DFT results

Task: estimate the r2SCAN+rVV10 result for the band of the wag of SiH2 bonded to I and O (one mode per cell) at the reacting site after the step O-H* + SiH2I2 → O-SiH2I* + HI on amorphous SiO₂ with 4.1 OH/nm² (in-plane cell area of 1.5 nm²) (remark: such values missed their lab check in r2SCAN+rVV10; one small patch, and a learned potential made the glass; the product may have lower forms).
Answer: harmonic wavenumber 868 1/cm

Task: estimate the RPBE on rescaled rev-vdW-DF2 geometries result for Si in place of one Ru atom in the top plane of the Ru(10-10) surface (remark: the same calculation in rev-vdW-DF2 missed its lab check on pure metals).
Answer: Si-for-Ru substitution energy vs. solid silicon and ruthenium -1.88 eV and E_seg (vs. equivalent site 4.6 Å deep, negative when this site is preferred) -1.52 eV